Calculated properties

With r²SCAN+rVV10, we obtain for BaC6 (P6_3/mmc) a formation energy per atom of -0.2 eV/atom.
Calculations on Bi2O5 (C2/c) (spin-paired calculation) with r²SCAN+U yield a theoretical bandgap of 0.0 eV.